Calculated properties

- amorphous GaZnO_x (Ga/Zn = 1/1), O atom (bonded to 2 Ga and 1 Zn at 1.81 to 2.09 Å), non-defective cell, melt-quench realization 4: HSE06 on r2SCAN geometries (remark: such values missed their lab check; a learned potential made the glass; the sign means little, as η is near 1) ¹⁷O quadrupole coupling constant (C_Q) -4.61 MHz
- amorphous Ga-Zn oxide (Ga:Zn = 1:5), O atom (bonded to 4 Zn; 3.16 Å from the defect) at an O vacancy holding one H (charge -1; as H on metal; the missing O was bonded to 1 Ga and 3 Zn; nearest metals Ga at 1.6 Å, Zn at 1.8 Å, Zn at 2.1 Å, Zn at 2.7 Å and Ga at 3.2 Å): r2SCAN meta-GGA (remark: such values missed their lab check; a learned potential made the glass; metals trap two of the electrons, and in HSE06 such forms are almost never as stable as charge +1) ¹⁷O quadrupole coupling constant (C_Q) 4.65 MHz, quadrupolar asymmetry 0.32
- amorphous InZnO_x (In/Zn = 2/1), O atom (bonded to 3 In and 1 Zn; 3.99 Å from the defect) at interstitial H (charge +1; as a hydroxyl; nearest metals Zn at 2.4 Å, In at 2.6 Å, In at 2.7 Å, In at 2.7 Å and Zn at 3.0 Å): HSE06 on r2SCAN geometries (remark: such values missed their lab check; a learned potential made the glass; includes a lasting rearrangement of the glass) ¹⁷O quadrupole coupling constant (C_Q) -3.42 MHz
- amorphous indium gallium zinc oxide with an atomic ratio of In:Ga:Zn = 2:1:3, O atom (of a hydroxyl; neighbours Zn at 2.06 Å (which has 4 O), In at 2.08 Å (5 O), Zn at 2.14 Å (5 O); H at 1.037 Å; 1.04 Å from the defect) at interstitial H (charge +1; as a hydroxyl; nearest metals In at 2.4 Å, Zn at 2.4 Å, Zn at 2.5 Å, Zn at 2.6 Å and Zn at 2.7 Å): r2SCAN meta-GGA (remark: such values missed their lab check; a learned potential made the glass) ¹⁷O quadrupole coupling constant (C_Q) 3.63 MHz, quadrupolar asymmetry 0.47
- amorphous InGaO_x (In/Ga = 1/2), O atom (bonded to 2 In and 1 Ga; 3.34 Å from the defect) at an O vacancy (charge +2; the missing O was bonded to 3 Ga; nearest metals Ga at 1.9 Å, Ga at 2.2 Å, Ga at 2.6 Å, In at 2.8 Å and Ga at 3.1 Å): LAK on r2SCAN geometries (remark: such values missed their lab check; a learned potential made the glass; includes a lasting rearrangement of the glass) ¹⁷O quadrupole coupling constant (C_Q) 4.19 MHz
- amorphous InZnO_x (In/Zn = 1/2), O atom (bonded to 1 In and 2 Zn; 3.75 Å from the defect) at interstitial H (charge +1; as a hydroxyl; nearest metals In at 2.5 Å, In at 2.5 Å, In at 2.6 Å, In at 2.7 Å and In at 3.5 Å): r2SCAN meta-GGA (remark: such values missed their lab check; a learned potential made the glass; includes a lasting rearrangement of the glass) ¹⁷O quadrupole coupling constant (C_Q) 3.97 MHz, quadrupolar asymmetry 0.27
- amorphous InZnO_x (In/Zn = 1/3), O atom (bonded to 1 In and 3 Zn; 3.41 Å from the defect) at interstitial H (charge -1; as H on metal; nearest metals Zn at 1.6 Å, Zn at 1.7 Å, In at 3.0 Å, Zn at 3.0 Å and In at 3.1 Å): HSE06 on r2SCAN geometries (remark: such values missed their lab check; a learned potential made the glass; the structure isn't a minimum in HSE06; usually not the lowest form at this charge) ¹⁷O quadrupole coupling constant (C_Q) 2.16 MHz
- amorphous In-Ga-Zn oxide (In:Ga:Zn = 3:1:1), O atom (bonded to 4 In; 2.62 Å from the defect) at an O vacancy holding one H (charge +1; as H on metal; the missing O was bonded to 2 In and 2 Zn; nearest metals Zn at 1.5 Å, In at 2.2 Å, In at 2.3 Å, Zn at 2.3 Å and Zn at 3.4 Å): r2SCAN meta-GGA (remark: such values missed their lab check; a learned potential made the glass; the sign means little, as η is near 1) ¹⁷O quadrupole coupling constant (C_Q) 1.55 MHz, quadrupolar asymmetry 0.94
- amorphous In-Ga-Zn oxide (In:Ga:Zn = 2:1:2), O atom (bonded to 2 In and 2 Zn at 2.03 to 2.13 Å), defect-free, quenched sample 6: r2SCAN meta-GGA (remark: such values missed their lab check; a learned potential made the glass; the sign means little, as η is near 1) ¹⁷O quadrupole coupling constant (C_Q) -2.80 MHz, quadrupolar asymmetry 0.99
- amorphous In-Ga-Zn oxide (In:Ga:Zn = 3:2:1), O atom (bonded to 2 In and 1 Ga; 3.97 Å from the defect) at an O vacancy (charge +2; the missing O was bonded to 1 In, 1 Ga and 1 Zn; nearest metals In at 2.2 Å, Ga at 2.5 Å, Zn at 2.7 Å, Zn at 2.7 Å and In at 3.5 Å): LAK on r2SCAN geometries (remark: such values missed their lab check; a learned potential made the glass) ¹⁷O quadrupole coupling constant (C_Q) 3.54 MHz
- amorphous GaZnO_x (Ga/Zn = 2/1), O atom (bonded to 2 Ga and 2 Zn at 1.89 to 2.25 Å), non-defective cell, melt-quench realization 6: HSE06 on r2SCAN geometries (remark: such values missed their lab check; a learned potential made the glass) ¹⁷O quadrupole coupling constant (C_Q) 2.86 MHz
- amorphous InGaO_x (In/Ga = 2/1), O atom (bonded to 4 In; 3.95 Å from the defect) at an O vacancy (charge 0; the missing O was bonded to 2 In and 1 Ga; nearest metals Ga at 1.7 Å, In at 1.9 Å, In at 2.4 Å, In at 3.0 Å and Ga at 3.1 Å): HSE06 on r2SCAN geometries (remark: such values missed their lab check; a learned potential made the glass) ¹⁷O quadrupole coupling constant (C_Q) -2.49 MHz
- amorphous In-Ga-Zn oxide (In:Ga:Zn = 10:1:1), O atom (bonded to 4 In; 2.28 Å from the defect) at an O vacancy (charge +2; the missing O was bonded to 4 In; nearest metals In at 2.2 Å, In at 2.4 Å, In at 2.7 Å, In at 2.8 Å and In at 3.5 Å): HSE06 on r2SCAN geometries (remark: such values missed their lab check; a learned potential made the glass; the sign means little, as η is near 1) ¹⁷O quadrupole coupling constant (C_Q) -1.81 MHz
- amorphous Ga₂O₃ (a-Ga₂O₃), O atom (bonded to 3 Ga; 3.05 Å from the defect) at an O vacancy with one H 2.1 Å away (charge -1; as H on metal; the missing O was bonded to 3 Ga; the metals nearest to the vacant site are Ga at 1.4 Å, Ga at 1.6 Å, Ga at 2.2 Å, Ga at 3.2 Å and Ga at 3.6 Å): r2SCAN meta-GGA (remark: such values missed their lab check; a learned potential made the glass; metals trap two of the electrons) ¹⁷O quadrupole coupling constant (C_Q) 5.63 MHz, quadrupolar asymmetry 0.57
- amorphous indium gallium zinc oxide with an atomic ratio of In:Ga:Zn = 5:1:6, O atom (bonded to 2 In and 2 Zn; 3.61 Å from the defect) at interstitial H (charge +1; as a hydroxyl; nearest metals Zn at 2.4 Å, Ga at 2.5 Å, In at 2.7 Å, In at 2.7 Å and In at 3.0 Å): LAK on r2SCAN geometries (remark: such values missed their lab check; a learned potential made the glass; includes a lasting rearrangement of the glass; the sign means little, as η is near 1) ¹⁷O quadrupole coupling constant (C_Q) -1.11 MHz
- amorphous Ga-Zn oxide (Ga:Zn = 5:1), O atom (bonded to 3 Ga; 2.62 Å from the defect) at interstitial H (charge -1; as H on metal; nearest metals Ga at 1.6 Å, Ga at 2.3 Å, Ga at 2.8 Å, Ga at 2.9 Å and Zn at 3.0 Å): r2SCAN meta-GGA (remark: such values missed their lab check; a learned potential made the glass; usually not the lowest form at this charge) ¹⁷O quadrupole coupling constant (C_Q) 5.40 MHz, quadrupolar asymmetry 0.13